At the r2SCAN ΔSCF on r2SCAN+rVV10 geometries level, a surface Si atom (bonded to O and 2 Si, and to C of the adsorbate; 1.4 Å below the adsorbate-free surface's top heavy atom) beside reacted 3-hexyne (inserted into a surface Si-Si bond) on Si(100)-(2×1), with one OH and one H on each dimer, and every OH on the same side of the row (coverage 0.85 per nm²) (remark: other products may be lower) shows a Si 2p3/2 binding energy (referenced to the vacuum level of the adsorbate-free surface, calibrated to one measured line) of 104.70 eV, a Si 2p3/2 BE shift from the substrate signal of 1.13 eV, an initial-state contribution to the Si 2p3/2 core-level shift relative to the substrate peak of 0.55 eV and a ΔBE_final(Si 2p3/2) vs. substrate peak of 0.58 eV.